Simulation summary

a free-standing (001) film of 6 cation layers cut from polar orthorhombic (Pca21) ZrO2, polar axis c, with 1 × (O replaced by N on the positive face and O replaced by F on the negative face) per 27 Å² cell by PBEsol on r²SCAN+rVV10 geometries (remark: not checked against measurements; rough, as the bare film leaves this phase) -> energy change from the bare film (per pair of charges put on the faces, taking up HF and NH3 and giving off H2O, negative if favorable) 1.460 eV
isolated slab with 8 metal-atom layers built from bulk ferroelectric Pca21 HfO$_2$ in the (011) orientation, polar direction c, strained -1.5% along both in-plane directions, compensating ions added per 36 Å² cell: 1 OH⁻ on the positive side, 1 H⁺ on the negative side by one-shot HSE06 on r²SCAN+rVV10 orbitals and geometries (remark: not checked against measurements; rough, as the bare film leaves this phase) -> H$_2$O adsorption energy per pair of charges placed on the faces, relative to the clean slab (negative if exothermic) -0.757 eV